Simulation summary

Within transition-state theory on optB88-vdW//r2SCAN+rVV10, HfCl4 adsorbed on a full inhibitor layer of bis(dimethylamino)dimethylsilane (bound by SiMe2(NMe2)2 → SiC4H12N* + C2H6N*; 1.3 per nm²) on bare C54-TiSi2(001) (1.57 nm² cell, gas at 10 Pa) (remark: not checked against measurements; it binds more strongly between the inhibitors; the slab has a lower form; with estimated vibrations) is found to have a log10 of the equilibrium fractional coverage by the intact molecule, ignoring reactions (250 °C) of -9.9.
Within r2SCAN, Ga-doped SiGe (F-43m, 6.25% of Ge sites substituted, 1.5×10²¹ cm⁻³) (ordered alloy, periodic array of neutral dopants, at the undoped r2SCAN lattice, site symmetry -43m) (remark: not checked against measurements) is found to have a mean nearest-neighbor distance of Ga of 2.389 Å, a displacement of Ga from the lattice site of 0.00 Å and a mean nearest-neighbor distance of the replaced atom in the undoped host of 2.402 Å.
gaseous Cu(hfac)⁻ (doublet, anion of: (hexafluoroacetylacetonato)copper) was studied in ωB97X-D3(BJ), where its zero-point energy equals 1.755 eV.
Within HSE06 on r2SCAN geometries, a Ga atom (bonded to 4 O at 1.80 to 1.86 Å) in a-InGaZnO4 (low density, 4.75 g/cc) (defect-free, quenched sample 6) (remark: such values missed their lab check; a learned potential made the glass) is found to have a quadrupole coupling C_Q of ⁷¹Ga of 15.8 MHz.
Within a collision-limit estimate on r2SCAN-D4//PBE0-D3(BJ), the gas-phase reaction SiHMe(OEt)2 → SiH(OEt)2 + Me (remark: not checked against measurements) is found to have a log10 of an upper bound on the high-pressure rate constant in s⁻¹ (200 °C) of -21.5, a log10 of an upper bound on the high-pressure rate constant in s⁻¹ (300 °C) of -14.5 and a log10 of an upper bound on the high-pressure rate constant in s⁻¹ (400 °C) of -9.5.
Within RPBE//rev-vdW-DF2, the reaction MoCpN(CO)* → MoCpN* + CO* on Mo(110) (remark: this method puts whole depositions too far uphill) is found to have a reaction energy (each species adsorbed separately) of 0.97 eV.
Within ωB97M(2)//PBE0-D3(BJ), the gas-phase reaction Ni(allyl)2 → Ni(allyl) + allyl (remark: not checked against measurements; far from the other functionals) is found to have a bond dissociation enthalpy at 298 K of 418.1 kJ/mol.
hydrogenated amorphous carbon (a-C:H) with 36% H (modelled as C96H54) (over 5 cells of 150 atoms) was studied in PBE0-D3(BJ) on r2SCAN+rVV10 geometries (remark: the glass is a bond-switching model), where its computed median gap at Γ with tail states equals 3.52 eV.
the gas-phase dissociative electron attachment e⁻ + AlH(OMe) → AlH + OCH3⁻ was studied in B2GP-PLYP-D3(BJ)//ωB97X-D3(BJ) (remark: not checked against measurements), where its thermochemical threshold energy at 0 K equals 2.00 eV.
Within CCSD(T)//PBE0-D3(BJ), the gas-phase reaction Mo2O4Br4 → 2 MoO2Br2 (remark: not checked against measurements) is found to have a dissociation enthalpy at 298 K of 28.1 kJ/mol.
the transition state for diffusion of B into the Co/Si-terminated CoSi(100) surface (1.3 B atoms/nm², between its most stable site on the surface and that up to 2.15 Å deep) was studied in rev-vdW-DF2, where its vibrational frequency of B in the fixed host (lower of two modes across the path) equals 594 cm⁻¹ and its vibrational frequency of B in the fixed host (higher of two modes across the path) equals 798 cm⁻¹.
The reaction [C2H3O2]* + Mo(C6H6)2 → [C2H3O2]Mo(C6H6)* + C6H6 at a full inhibitor layer of acetic acid (bound by AcOH + OH* → C2H3O2* + H2O; 5.4 per nm²), less one molecule per cell, on amorphous Al2O3 surface bearing 7.2 OH groups per nm² (1.11 nm² cell) was studied in r2SCAN+rVV10 (remark: not checked against measurements; a lower path may exist; from a constrained structure, not a true saddle; one patch of a glass that a learned potential made; the constraint may raise the top; the reference layer relaxed to a lower form; the slab has a lower form; the true top may be higher), where its activation barrier (from the adsorbed state) equals 2.48 eV.
A vacancy of O next to a vacancy of O in rhombohedral LaAlO3 (R-3c) (in its lowest form at each charge) was studied in HSE06 (remark: rough, as the host's stress is far from linear; the supercell may bias an open shell's anisotropy; not checked against measurements), where its lowest principal value of the elastic dipole (positive if it expands the crystal) (charge +1, Fermi level at the valence band top) equals -3.4 eV, its middle principal value of the elastic dipole (positive if it expands the crystal) (charge +1, Fermi level at the valence band top) equals -1.2 eV and its highest principal value of the elastic dipole (positive if it expands the crystal) (charge +1, Fermi level at the valence band top) equals 0.3 eV.
Within DD-PBE0 + transition-state theory with r2SCAN prefactors, interstitial H in amorphous In-Zn oxide (In:Zn = 5:1) (mean over sites) (remark: a learned potential made the glass; not checked against measurements) is found to have a log10 of the lowest-barrier hop's rate per second (charge +1, the proton moves to another O, at 100 °C) of 5.1, a log10 of the lowest-barrier hop's rate per second (charge +1, the proton moves to another O, at 250 °C) of 7.3 and a log10 of the lowest-barrier hop's rate per second (charge +1, the proton moves to another O, at 400 °C) of 8.5.
Within r2SCAN+rVV10//rev-vdW-DF2, MoF2 adsorbate on the silicon-terminated (112) face of tetragonal-phase MoSi2 (remark: the same calculation in rev-vdW-DF2 missed its lab check; the surface itself rearranges; some starts fell apart, so it may be short-lived) is found to have a formation energy (against Mo(s), HF(g) and H2(g)) of -0.78 eV.
Within DD-PBE0 on HSE06 geometries, Ru on Hf's site in monoclinic HfO2 (P21/c) (charge +1, spin 3/2, about C1 symmetry, nucleus: O with 1 Ru at 2.06 Å and 3 Hf at 2.18 to 2.31 Å, 2.06 Å from the atom with the most spin) is found to have an isotropic ¹⁷O hyperfine coupling a of -4.40 MHz, an axial ¹⁷O hyperfine coupling b (A∥ = a + 2b) of 2.73 MHz, a quadrupole coupling eQVzz/h of ¹⁷O of -3.47 MHz and a net spin on the atom (in its Voronoi cell) of 0.080 electrons.
Within scalar-relativistic r2SCAN, a neutral Br atom interacting with a neutral Sb atom in vacuum (lowest electronic state found, spin-unrestricted) is found to have a net number of unpaired spins (1.3 Å apart) of 2, a net number of unpaired spins (1.4 Å apart) of 2, a net number of unpaired spins (1.5 Å apart) of 2, a net number of unpaired spins (1.6 Å apart) of 2, a net number of unpaired spins (1.8 Å apart) of 2 and a net number of unpaired spins (2 Å apart) of 2.
Within harmonic transition-state theory on rev-vdW-DF2, the Langmuir–Hinshelwood step cyclo[C(CH(CH2)2)CHCC(CH3)(O)CHCH](a) + O(a) → cyclo[C(CH(CH2)2)CCHC(CH3)(O)CCH](a) + OH(a) over Ru(10-15) (remark: this method missed its lab check on barriers) is found to have a log10 of the forward rate constant in s⁻¹ (200 °C, per site at unit coverages) of -0.9, a log10 of the forward rate constant in s⁻¹ (300 °C, per site at unit coverages) of 1.5, a log10 of the forward rate constant in s⁻¹ (400 °C, per site at unit coverages) of 3.2 and a log10 of the backward rate constant in s⁻¹ (300 °C, per site at unit coverages) of 4.1.
Within DD-r2SCAN, a N dopant on an O site (N_O) in hafnon (hafnium silicate) (in its lowest form at each charge) (remark: not checked against measurements) is found to have a relaxation volume (charge -1, Fermi level at the valence band top) of 3.2 Å³, a relaxation volume (charge -1, Fermi level at the conduction band bottom) of -0.7 Å³, a slope of the formation energy with tensile biaxial strain in the (001) plane (charge -1, Fermi level at the valence band top) of -48 meV/%, a slope of the formation energy with tensile strain under uniaxial stress along [100] (charge -1, Fermi level at the valence band top, minimum over orientations) of -24 meV/% and a slope of the formation energy with tensile strain under uniaxial stress along [100] (charge -1, Fermi level at the valence band top, maximum over orientations) of -21 meV/%.
Within optB88-vdW//r2SCAN+rVV10, TiI4 adsorbed on NH2/NH-terminated amorphous Si3N4 (4.3 NH2/nm², 4.3 NH/nm²) (1.16 nm² cell) (remark: not checked against measurements; one patch of a glass that a learned potential made; the slab has a lower form) is found to have a molecular adsorption energy (negative if bound) of -1.33 eV.
the gas-phase dissociative ionization e⁻ + Et2S2 → CH3CH2SS⁺ + C2H5 + 2 e⁻ (parent molecule: diethyl disulfide) was studied in CCSD(T)//ωB97X-D3(BJ) (remark: not checked against measurements), where its thermochemical threshold energy at 0 K equals 10.89 eV.
Within RPBE//rev-vdW-DF2, SiClI(a) → SiI(a) + Cl(a) on the Si-terminated (10-12) face of TaSi2 (remark: not checked against measurements) is found to have a reaction energy (each species adsorbed separately) of -0.68 eV.
Within r2SCAN, Li in an interstitial position (Li_i) in alpha-quartz silica (net spin 1 μB at charge 0 and 0 μB at charge -1) (remark: one charge is never the lowest (negative U); one vibration describes it poorly; from an extrapolated curve; such barriers missed their lab check, and real ones can be far lower) is found to have a Marcus capture barrier (electron capture at charge 0) of 0.18 eV and a Marcus capture barrier (hole capture at charge -1) of 0.55 eV.
Within B2GP-PLYP-D3(BJ)//ωB97X-D3(BJ), the gas-phase ion-pair formation e⁻ + Ru(CO)4(SMe2) → Ru(CO)4⁻ + Me2S⁺ + e⁻ (remark: not checked against measurements) is found to have a thermochemical threshold energy at 0 K of 7.82 eV.
The reaction HfCl4 → HfCl3* + Cl* at a full inhibitor layer of acetylacetone (enol) (bound by Hacac → C5H7O2* + ½ H2; 2.7 per nm²), less one molecule per cell, on clean (110) surface of tungsten (1.48 nm² cell, gas at 10 Pa) was studied in transition-state theory on rev-vdW-DF2//r2SCAN+rVV10 (remark: not checked against measurements; the product can fall back, so it assumes a further step that takes 1 s; with estimated vibrations), where its log10 of the net rate per site in s⁻¹, ignoring competing reactions (150 °C) equals -0.5, its log10 of the net rate per site in s⁻¹, ignoring competing reactions (250 °C) equals -0.3 and its log10 of the net rate per site in s⁻¹, ignoring competing reactions (350 °C) equals -0.2.
An In atom (bonded to 6 O; 3.65 Å from the defect) at an O vacancy holding two H (charge 0; as two H on metals; the missing O was bonded to 4 In; nearest metals In at 1.8 Å, In at 2.4 Å, In at 2.5 Å, In at 3.1 Å and In at 3.7 Å) in non-crystalline In2O3 was studied in r2SCAN (remark: not checked against measurements; a learned potential made the glass; with the core hole its sign may differ), where its initial-state In 1s binding-energy shift (relative to its element's mean in the defect-free film) equals -0.35 eV and its initial-state In 1s binding-energy shift (relative to the same atom without the defect) equals 0.02 eV.
Within HSE06 on r2SCAN+rVV10 geometries, layered hexagonal AlN co-doped with 4.17 cat% Ca and 2.08 cat% Ta, held flat (stress-free, one quasi-random Al45Ca2TaN48 cell) (remark: not checked against measurements) is found to have an energy relative to the wurtzite phase of 197.6 meV per formula unit.
An O atom (bonded to 1 In and 3 Zn; 2.48 Å from the defect) at interstitial H (charge -1; as H on metal; nearest metals Zn at 1.7 Å, Zn at 1.9 Å, Zn at 2.3 Å, Zn at 2.6 Å and Zn at 3.1 Å) in amorphous In-Zn oxide (In:Zn = 1:5) was studied in r2SCAN (remark: not checked against measurements; a learned potential made the glass; usually not the lowest form at this charge; without the cell's charged background, about 0.2 eV higher per unit of positive charge; with the core hole its sign may differ), where its initial-state O 1s binding-energy shift (relative to its element's mean in the defect-free film) equals 0.03 eV and its initial-state O 1s binding-energy shift (relative to the same atom without the defect) equals -0.30 eV.
Within PBEsol ΔSCF on r2SCAN geometries, a N dopant on a C site adjacent to N in an interstitial position (N_C–N_i) in 4H-silicon carbide (4H polytype, charge 0, on the C site with 4 Si at 1.88 to 1.90 Å, atom: C with 4 Si at 1.90 to 1.92 Å, 3.1 Å from the defect) (remark: such values missed their lab check) is found to have a core-level C 1s binding-energy shift (relative to the same site in the perfect crystal) of 0.28 eV and a core-level C 1s binding-energy shift (relative to the mean over C's sites in the perfect crystal) of 0.30 eV.
Within r2SCAN ΔSCF, an In atom (neighbours O at 2.06, 2.06, 2.06, 2.10 and 2.40 Å; nearest metal In at 3.17 Å; 2.39 Å from the defect) at an O vacancy (charge +2; the missing O was bonded to 3 In; nearest metals In at 1.7 Å, In at 2.3 Å, In at 2.4 Å, In at 3.1 Å and In at 3.3 Å) in amorphous In-Ga-Zn oxide (In:Ga:Zn = 10:1:1) (remark: not checked against measurements; a learned potential made the glass; includes a lasting rearrangement of the glass; without the cell's charged background, about 0.2 eV higher per unit of positive charge) is found to have a core-level In 3d binding-energy shift (relative to its element's mean in the defect-free film) of -0.07 eV.
Within ωB97X-D3(BJ), the addition reaction RuO4 + H2 → RuO2(OH)2 in the gas phase is found to have an activation entropy at 298 K and 1 bar (from separated reactants, singlet path) of -110.5 J/(mol K) and a zero-point contribution to the activation enthalpy (from separated reactants, singlet path) of 9.0 kJ/mol.
A C substitutional adjacent to H in an interstitial position (C_Si–H_i) in diamond cubic silicon (Fd-3m, no. 227) (charge 0, spin 1/2, about C3v symmetry, nucleus: Si with 4 Si at 2.34 to 2.36 Å, 3.55 Å from the atom with the most spin, mean of 3 alike) was studied in r2SCAN on HSE06 geometries, where its net spin on the atom (in its Voronoi cell) equals 0.031 electrons.